Simulation summary

Compound  Symmetry  Case  experiment  Method  Remark  Mean electronic relative permittivity  Long-wavelength refractive index (mean over directions)
AgAlSiTe<sub>4</sub>  I-4  -  -  DFT (PBEsol)  -  10.73  3.276
niobium(III) nitride (NbN)  I4<sub>1</sub>md  +2.4% biaxial strain in the (001) plane, other dimensions held  -  DFT (PBEsol)  doubtful  27.18  5.213
InAl<sub>2</sub>N<sub>3</sub>  P3m1  +2.25% biaxial strain in the (10-10) plane, other dimensions held  -  AK13  -  5.010  2.238
Lu3Y2GaN6  P-6m2  on the lattice of Sc3Y2GaN6  -  GAM  -  6.766  2.601
Cs<sub>2</sub>KInBr<sub>4</sub>  P2/m  -  -  HLE16  -  2.441  1.562
MgHfF<sub>6</sub>  C2/m  -  -  r²SCAN+D3(BJ)-ATM  -  1.981  1.407
α-yttrium sulfofluoride  -  -  -  DFT (PBEsol)  doubtful  6.070  2.464
SrZrP<sub>2</sub>O<sub>8</sub>  C2/m  on the lattice of SrZrAs2O8  -  DFT (r2SCAN)  -  2.854  1.690
MgBeGe<sub>2</sub>As<sub>4</sub>  I-4  -  -  DFT (PBEsol)  doubtful  13.67  3.697
bismuth vanadium tetraoxide (BiVO<sub>4</sub>)  C2  -  BiVO4 (phase not stated): refractive index = 2.45 (single crystal, at 670 nm, mean refractive index)  r²SCAN+D3(BJ)-ATM  -  4.665  2.160
Cs<sub>2</sub>AgRhF<sub>6</sub>  Fm-3m  on the lattice of Cs2KRhF6  -  DFT (PBEsol)  doubtful  3.215  1.793
CaYAgTe<sub>3</sub>  Cmcm  -  -  DFT (r2SCAN)  doubtful  8.449  2.907